1. As2B3P (space group Cmc2_1), start: r²SCAN: GW (G0W0@r2SCAN) calculated band gap Eg 1.92 eV
2. AlCuMg2Te4 (space group Pc): hybrid DFT (HSE06) calculated band gap Eg 2.59 eV
3. Li2WO4·H2O (space group P2_1): hybrid DFT (HSE06) calculated band gap Eg 6.84 eV
4. stannite-type Cu2GeS4Zn: hybrid DFT (HSE06) calculated band gap Eg 1.64 eV; vs measured: band gap = 2.25 eV (stannite, 300 K, direct)
5. NiScY2 (space group Pnma): revTPSS calculated band gap Eg 0.00 eV
6. SSe5 (space group P1): hybrid DFT (HSE06) calculated band gap Eg 2.10 eV
7. Ca2O8Zr3 (space group C2/m): hybrid DFT (HSE06) calculated band gap Eg 5.40 eV
8. K2Sc9Te10 (space group P-3m1): hybrid DFT (HSE06) calculated band gap Eg 0.00 eV
9. HgZn3Ga2Al2As4S4 (space group P1): DFT (r2SCAN) calculated band gap Eg 1.78 eV
10. C4Hg5Mo4Nb2Pd (space group R-3m): DFT (r2SCAN) calculated band gap Eg 0.00 eV
11. EuMg8O16Sr7 (space group Pm): hybrid DFT (HSE06) calculated band gap Eg 1.86 eV
12. CsS2Tb (space group R-3m): hybrid DFT (HSE06) (remark: 4f levels left out) calculated band gap Eg 2.99 eV
13. AlCuHgTe4Zn (space group I-4): HSE06 with spin-orbit coupling calculated band gap Eg 1.26 eV
14. Zn3Al4O9 (space group C2/m): hybrid DFT (HSE06) calculated band gap Eg 5.12 eV
15. AuO32Ti15 (space group C2/m): r2SCANh calculated band gap Eg 1.41 eV
16. AlBiO16Sn6 (space group P2): DFT (r2SCAN) calculated band gap Eg 1.42 eV
17. NaNbO2 (space group P6_3/mmc): hybrid DFT (HSE06) calculated band gap Eg 2.27 eV
18. HLuO2 (space group Amm2): hybrid DFT (HSE06) calculated band gap Eg 4.65 eV
19. MoO6W (space group Pmn2_1): r2SCAN+rVV10 calculated band gap Eg 1.72 eV
20. KNbTe2 (space group P21/m): hybrid DFT (HSE06) calculated band gap Eg 0.00 eV
21. GaPSZn (space group Pmm2): hybrid DFT (HSE06) calculated band gap Eg 2.54 eV
22. Sb3ScTe6 (space group R-3m): hybrid DFT (HSE06) calculated band gap Eg 0.98 eV
23. H4N7ORe3W (space group Pmc2_1): hybrid DFT (HSE06) calculated band gap Eg 0.84 eV
24. PbF3 (space group Pmn21): HSE06+D3 calculated band gap Eg 3.15 eV
25. Ba3Ho2O5Cl2 (space group I4/mmm): hybrid DFT (HSE06) (remark: 4f levels left out) calculated band gap Eg 5.16 eV
26. F24Mg7RuZn4 (space group Pmmm): hybrid DFT (HSE06) calculated band gap Eg 3.57 eV
27. Ga2Mg3O18Te4 (space group P321): hybrid DFT (HSE06) calculated band gap Eg 3.19 eV
28. HfK2MgTe4 (space group P2/m): r2SCAN+rVV10 calculated band gap Eg 0.69 eV
29. Ca2Hf3O8 (space group C2/m): DFT (r2SCAN) calculated band gap Eg 4.73 eV
30. calcite-type BInO3: DD-r2SCANH with spin-orbit coupling calculated band gap Eg 6.29 eV; vs measured: band gap = 5.3 eV (calcite type, powder)
31. Gd2Mn2O7 (space group Ima2): hybrid DFT (HSE06) calculated band gap Eg 3.10 eV
32. CeSi (space group I41/amd): DFT (r2SCAN) calculated band gap Eg 0.00 eV; vs measured: CeSi (FeB type, Pnma): band gap = 0 eV (a metal, no gap)